{"compound": "nonpolar o-phase (Pbcn) Hf0.5Zr0.5O2 (101) film with 8 layers of metal ions and vacuum on both sides", "system": "indexed with a = 4.9 Å, b = 5.7 Å, c = 5.2 Å, alternating Hf/Zr layers, coverage of 2 H2O per 41 Å² surface cell on each side", "method": "one-shot HSE06 on r²SCAN+rVV10 orbitals and geometries", "remark": "not checked against measurements; it may have no barrier to the lower form; sensitive to the arrangement of H; only metastable; the k-mesh can miss a band edge", "electron affinity (from the bulk band edge, face with the higher vacuum level) [eV]": 1.45, "electron affinity (from the bulk band edge, face with the lower vacuum level) [eV]": 1.33}
{"compound": "a free-standing (100) film of 8 cation layers cut from tetragonal (P42/nmc) HfO2", "system": "indexed on a 3.6 × 3.6 × 5.2 Å cell, with 1 × (O replaced by NH) on each face per 37 Å² cell", "method": "one-shot HSE06 on r²SCAN+rVV10 orbitals and geometries", "remark": "not checked against measurements; it may have no barrier to the lower form; sensitive to the arrangement of H; only metastable; the k-mesh can miss a band edge", "electron affinity (from the bulk band edge, mean of both faces) [eV]": 0.90}
{"compound": "free-standing rutile (P42/mnm) TiO2(001) slab with 10 cation layers", "system": "2×2 lateral supercell (A = 84 Å²), top and bottom surfaces each carrying 8 HF", "method": "one-shot HSE06 on r²SCAN+rVV10 orbitals and geometries", "remark": "not checked against measurements; sensitive to the arrangement of H; one-shot gaps come out too wide in this compound; the k-mesh can miss a band edge", "electron affinity (from the bulk band edge, face with the higher vacuum level) [eV]": 4.54, "electron affinity (from the bulk band edge, face with the lower vacuum level) [eV]": 4.52}
{"compound": "a free-standing (010) film of 6 cation layers cut from non-polar orthorhombic (Pbcn) ZrO2", "system": "indexed on a 5.0 × 5.6 × 5.2 Å cell, with 2 H2O taken up on each face per 26 Å² cell", "method": "one-shot HSE06 on r²SCAN+rVV10 orbitals and geometries", "remark": "not checked against measurements; the Pbcn crystal isn't quite a minimum; it may have no barrier to the lower form; sensitive to the arrangement of H; only metastable; the k-mesh can miss a band edge", "electron affinity (from the bulk band edge, mean of both faces) [eV]": 0.69}
{"compound": "a free-standing (100) film of 6 cation layers cut from cubic (fluorite, Fm-3m) CeO2", "system": "with 1 × (O added as a peroxide) on each face per 29 Å² cell", "method": "r²SCAN+rVV10", "remark": "not checked against measurements; the k-mesh can miss a band edge", "electron affinity (from the bulk band edge, mean of both faces) [eV]": 5.68}